Calculated properties

* a single Al adatom on Al(111) with W in a quarter of its top layer: GGA-PBEsol (remark: the same calculation in r2SCAN+rVV10 missed its lab check on metal adatoms; the added element's arrangement is assumed) adsorption energy from the free atom (negative if bound) -3.163 eV
* single adatom of Co on Cu(111) with one quarter of its top-layer sites taken by Ta: r2SCAN+rVV10 (remark: this method missed its lab check on metal adatoms; the adatom is metastable, as it's lower once it enters or rearranges the surface; functionals disagree on its spin; the added element's arrangement is assumed) adsorption energy from the free atom (negative if bound) -3.524 eV
* Ag/graphene (single adatom) at 1.5% biaxial tension: r2SCAN+rVV10 (remark: this method missed its lab check on metal adatoms) adsorption energy from the free atom (negative if bound) -0.278 eV
* isolated Pd adatom on Os(0001): GGA-PBEsol (remark: the same calculation in r2SCAN+rVV10 missed its lab check on metal adatoms) adsorption energy from the free atom (negative if bound) -4.404 eV
* isolated Sn adatom on Rh(110): GGA-PBEsol (remark: the same calculation in r2SCAN+rVV10 missed its lab check on metal adatoms) adsorption energy from the free atom (negative if bound) -5.785 eV
* isolated Al(ads) on biaxially strained Mo(110) (ε = −1.5%, compressive): r2SCAN+rVV10 (remark: this method missed its lab check on metal adatoms) adsorption energy from the free atom (negative if bound) -4.175 eV
* isolated Cl adatom on Ag(110): r2SCAN+rVV10 (remark: not checked against measurements) adsorption energy from the free atom (negative if bound) -3.449 eV
* a single Cu adatom on two layers of pseudomorphic Cu on Pt(111): GGA-PBEsol (remark: the same calculation in r2SCAN+rVV10 missed its lab check on metal adatoms; it's partly embedded in the top layer; the added element's arrangement is assumed) adsorption energy from the free atom (negative if bound) -3.301 eV
* a single Fe adatom on bare α-quartz SiO2(0001), closed by siloxane bridges: r2SCAN+rVV10 (remark: this method missed its lab check on metal adatoms) adsorption energy from the free atom (negative if bound) -0.277 eV
* isolated Fe adatom on Zr(0001): RPBE (remark: the same calculation in r2SCAN+rVV10 missed its lab check on metal adatoms; the adatom is metastable, as it's lower once it enters or rearranges the surface; the program warned about an electronic state; functionals disagree on its spin; the slab's magnetism may be an artefact) adsorption energy from the free atom (negative if bound) -3.610 eV
* isolated Ag(ads) on biaxially strained Au(111) (ε = −1.5%, compressive): GGA-PBEsol (remark: the same calculation in r2SCAN+rVV10 missed its lab check on metal adatoms) adsorption energy from the free atom (negative if bound) -2.353 eV
* lone Y atom on otherwise adsorbate-free θ-TaN(0001) with Ta as the outermost layer: rev-vdW-DF2 (remark: the same calculation in r2SCAN+rVV10 missed its lab check on metal adatoms) adsorption energy from the free atom (negative if bound) -5.201 eV